{"compound": "W4S5Se3", "space_group": "P3m1", "system": "-3% biaxial strain in the (0001) plane", "method": "DFT-LDA", "harmonic mean of the directional hole effective masses [m_0]": 1.153}
{"compound": "PtPdSi", "space_group": "F-43m", "method": "PW91", "mean density of states in a window of roughly ±0.2 eV centred on EF [states/eV per atom]": 0.484, "Fermi-surface average of vF [10⁵ m/s]": 6.168}
{"compound": "Mg2ZnO3", "space_group": "P-3m1", "system": "+2% biaxial strain in the (0001) plane", "method": "PET-OMat-S (machine-learned potential)", "volume per atom [A^3/atom]": 10.1}
{"compound": "TiSiO4", "space_group": "Cmmm", "system": "+1% biaxial strain in the (010) plane", "method": "rigid-ion Morse (force field)", "strain energy Es [meV per atom]": 3.732, "⟨σ∥⟩ (tension positive) [GPa]": 6.262}
{"compound": "ordered Cd₀.₃₇₅Zn₀.₆₂₅S", "space_group": "P3m1", "system": "uniaxially strained by +3% along [11̄00]", "method": "Stillinger-Weber (force field)", "strain energy Es [meV per atom]": 6.525, "uniaxial stress σ (positive in tension) [GPa]": 3.249}
{"compound": "TaWRu₂", "space_group": "Pmmm", "system": "external pressure of 5 GPa", "method": "GGA-PBEsol", "volume per atom [A^3/atom]": 14.8}
{"compound": "NiTa₂O₆", "space_group": "P1̄", "method": "PBEsol0", "total magnetic moment per atom [Bohr magnetons per atom]": 0.22}
{"compound": "Al4AsPSb2", "space_group": "P1", "method": "DFT-LDA", "me* [m_0]": 0.15}